DFT results

[DFT (r2SCAN)] BaPbHf2O6 (P4/mmm), -2.4% biaxial strain in the (001) plane: average volume per atom = 13.9 A^3/atom
[DFT (PBE)] CoNiSn2 (Pnnm): average volume per atom = 17.4 A^3/atom
[DFT (PBEsol)] wurtzite AlP (P63mc), at 1.5 GPa: change in cell volume = -1.655 %
[DFT (PBEsol)] Cr5P4I4 (P3m1), +2% equibiaxial strain in (0001): ε_⊥ (normal to the (0001) plane) = -1.491 %